Simulation summary

Within DFT-PBEsol, a neutral germanium monovacancy (site 5 of 6) in Ge3Si2Sn2 (P1) (42-atom supercell) is found to have a largest displacement of a host atom of 1.993 angstrom.

Within DFT-r2SCAN, a neutral La vacancy (15-fold site) in La3Pd (Cmcm) (24-atom cell) is found to have a largest displacement of a host atom of 0.226 angstrom.